Calculated properties

formula, symmetry, method, result
monoclinic ZnBe2Te3, "Cc, no. 9", r2SCAN, hole mass 9° off the ab-plane normal 0.35 m_e; hole effective mass at 9 degrees from the crystallographic a direction 0.52 m_e; effective mass of holes in the b direction 0.64 m_e
rhombohedral ZnMnTe2, "R3m, no. 160", r2SCAN+rVV10, E above hull 26 meV per atom; cohesive energy (E_coh) 3.06 eV per atom; mass density 5.29 g/cm^3; E_form (SOC) -0.516 eV per atom
tetragonal LaRhPtP, "P4/nmm, no. 129", r2SCAN, ε2^inter(0.5 eV) 39; ε2^inter(0.75 eV) 29; ε2^inter(1 eV) 23; ε2^inter(1.25 eV) 12; ε2^inter(1.5 eV) 11; ε2^inter(2 eV) 12
monoclinic TlBaCu2Cl6, "C2/c, no. 15", r2SCAN+U+rVV10, shortest Cu–Cl bond length 2.21 angstrom; shortest Ba–Cl bond length 3.09 angstrom; shortest Tl–Cl bond length 3.16 angstrom